| crystal | symmetry | system | theory | remark | result |
|---|---|---|---|---|---|
| rhombohedral Ta₂RuCoSi₂ (tantalum ruthenium cobalt silicide) | #166 | (112̄0) surface, 7.8-Å-thick slab | r2SCAN meta-GGA | - | calculated VBM–CBM gap 0.0 eV |
| Ru5Ni3 | P3m1 | Cu substituting for Ru (site 2 of 5), 5% Cu | DFT (PBEsol) | - | density of states within about 0.4 eV of the Fermi energy 1.272 states/eV per atom; near-EF spin polarization -5.38 %; highest spin magnetic moment among all atomic sites 0.184 μB |
| Mg2Si | P-62m | neutral Mg-on-Si antisite (site 1 of 2), 54-atom cell | HSE06 hybrid DFT | - | density of states within about 0.4 eV of the Fermi energy 0.209 states/eV per atom |
| wurtzite CdS | P63mc | Ir substituting for Cd, 1 in 18 | HSE06 hybrid DFT | doubtful: it includes the strain energy of another functional's geometry | ΔE_sub 3.1 eV |